Simulation summary

According to r²SCAN on HSE06 geometries, a Tc<sub>Ti</sub> center in antiferrodistortive SrTiO<sub>3</sub> (charge state 0, total spin 3/2, approximate point group C1) (remark: some of the distortion may be the host's own) has an integrated spin density summed over all O sites of 0.67 electrons, an integrated spin density summed over all Sr sites of 0.01 electrons, an integrated spin density summed over all Tc sites of 2.08 electrons and an integrated spin density summed over all Ti sites of 0.23 electrons.